{"formula": "gaseous MnH(CO)5⁻", "case": "doublet, anion of: pentacarbonylhydridomanganese", "xc": "ωB97X-D3(BJ)", "zero-point energy EZP [eV]": 1.315}
{"formula": "zinc blende ZnO with Li on 4.17% of the cation sites and Ga on 4.17% of the cation sites", "case": "stress-free, one quasi-random Zn44Li2Ga2O48 cell", "xc": "r²SCAN+rVV10", "CN_eff(Zn)": 4.0, "d_mean(Zn), bond length [angstrom]": 1.964, "CN_eff(Ga)": 4.0, "d_mean(Ga), bond length [angstrom]": 1.860, "CN_eff(Li)": 3.9, "d_mean(Li), bond length [angstrom]": 1.952}
{"formula": "surface reaction SiHI* → SiH* + I* on the Si-terminated PtSi(011) surface (axes b < a < c)", "xc": "optB88-vdW//rev-vdW-DF2", "remark": "the same calculation in rev-vdW-DF2 missed its lab check", "activation energy from the adsorbed reactant [eV]": 0.24}
{"formula": "Al2Lu", "sg": "Fd-3m", "case": "Al vacancy", "xc": "r²SCAN + dilute-defect thermodynamics", "remark": "not checked against measurements", "effective E_f of the defect in stoichiometric material at low T [eV]": 1.71}
{"formula": "bare monoclinic ZrO2(-111)", "case": "B atom (in B2H6; bonded to 4 H, and to Zr of the surface) of reacted B2H6 (rearranged), coverage 0.75 per nm²", "xc": "HSE06 ΔSCF on r²SCAN+rVV10 geometries", "remark": "not checked against measurements; other products may be lower", "B 1s XPS chemical shift referenced to the B atom bonded to B and 4 H in the free B2H6 molecule [eV]": -3.35}
{"formula": "pristine copper (111) substrate", "case": "N atom (in C3H11AlN; bonded to 3 C and Al) of reacted AlH3(NMe3) (split into C3H11AlN (on Cu) and H (on Cu)), coverage 1.14 per nm²", "xc": "RPBE ΔSCF on r²SCAN+rVV10 geometries", "remark": "its lab check passed, but had no case like this; other products may be lower; the hole is probably overscreened in this small cell", "N 1s core-level binding energy (CLBE, Fermi-level reference, aligned to one measured peak) [eV]": 401.46}
{"formula": "an As dangling bond (backed by one Al, one Ga and one In) near the interface of Al2O3 on As-terminated In0.5Ga0.5As(001)", "case": "0.8 Å into the In0.5Ga0.5As from interface 2, the lower As-terminated (001) face of In0.5Ga0.5As against Al2O3", "xc": "HISS", "remark": "one site in one model; the defect moves or rebonds away from this site; the same calculation in HSE06 failed its lab check on Si and SiC", "E(+1/-1) − EV, with EV of In0.5Ga0.5As [eV]": 0.56}
{"formula": "clean (110) surface of tungsten", "case": "reaction [S]* + Hf(NMe2)4 → NMe2* + [S]Hf(NMe2)3 (Hf(NMe2)4 = tetrakis(dimethylamido)hafnium) at a full inhibitor layer of butanethiol (bound by BuSH → C4H9* + S* + ½ H2; 2.7 per nm²), less one molecule per cell,, 1.48 nm² cell", "xc": "optB88-vdW//r²SCAN+rVV10", "remark": "not checked against measurements", "E(separated products) − E(separated reactants) [eV]": 2.90}